First-principles data

formula & space group & system & method & remark & result \\
\hline
monoclinic PdGeS2Se & C2/m & - & r2SCAN+rVV10 & - & ΔE_f -0.45 eV per atom \\
trigonal ZrTiVN3 & P312 & - & PBEsol & - & lowest zone-center optical phonon frequency (negative if imaginary) 162.6 cm⁻¹ \\
V2MoO8 & Cmm2 & +2% uniaxial strain along [001] & HSE06 & doubtful: it relaxed to a cell whose proportions differ from the given one's by over 8% & calculated energy band gap 2.69 eV \\
trigonal SrSn2Ge2 & P-3m1 & - & LDA & - & cell volume per atom 26.5 Å3/atom \\
Ca2RhPdZn & Cm & - & SOGGA11 & - & cell volume per atom 22.3 Å3/atom \\
BaCaLaNbO6 & I-4 & - & r2SCAN & doubtful & effective mass of electrons 1.73 m0 \\
tetragonal Ta2NbRu2Cu & P4mm & - & HSE06 & - & cell volume per atom 15.5 Å3/atom \\
orthorhombic Mn2InGa2 & Cmmm & - & WC & not the ground state & magnetization M 1.10 μB per atom \\